Calculated properties

Li4SrN2 [I4_1/amd, no. 141] was studied in HSE06, where its calculated bandgap energy equals 1.83 eV.

LuAlO3 [R3c, no. 161] was studied in G0W0 with spin-orbit coupling, where its calculated bandgap energy equals 7.89 eV.

GeNb3Se3 [P6_3/m, no. 176] was studied in PBEsol, where its calculated bandgap energy equals 0.00 eV.

infinite-layer LaNiO2 was studied in r²SCAN, where its volumetric mass density equals 7.26 g/cc, its decomposition energy ΔEd (compound minus competing phases) equals 145 meV atom⁻¹, its cohesive energy of the solid equals 6.02 eV atom⁻¹ and its D(EF) equals 0.10 per eV per atom.

Rb2LiCrF6 [Fm-3m, no. 225] was studied in derived from r2SCAN+U and from harmonic phonons (PBEsol), where its ρc_v (PBEsol, harmonic, 298 K) equals 2.67 MJ/(m³·K).

orthorhombic TlI was studied in an optimally tuned hybrid (PBE-based), where its SR exact-exchange weight from optimal tuning equals 36.2 % and its spread of the WF selected for tuning equals 4.89 Å².

Within the Bethe-Salpeter equation (on r2SCAN's bands), SrGeF4 [P4/nmm, no. 129] is found to have a BSE binding energy of the lowest singlet exciton of 1.100 eV, an energy offset ΔE of the lowest optically bright exciton from the lowest singlet state of 0.000 meV, a total oscillator strength of the first bright excitonic transition of 8.07 per nm³, a polarization-maximized oscillator strength of the lowest bright excitonic transition of 12.1 per nm³ and an exciton singlet–triplet splitting of 839.1 meV.

Within PBEsol, for the best-conducting or the mean polarisation, rocksalt NbC [Fm-3m, no. 225] (wavelength: 633, thickness: 10) (remark: above a zero of ε1 at 1.98 eV that is too damped to count) is found to have a lowest plasmon resonance energy (max-conductivity or avg. polarization) of 17.32 eV.